tetragonal Cr<sub>3</sub>B<sub>2</sub> (101) (space group P4/mbm), 8.9-Å-thick slab
functional: HSE06
electron work function: 4.26 eV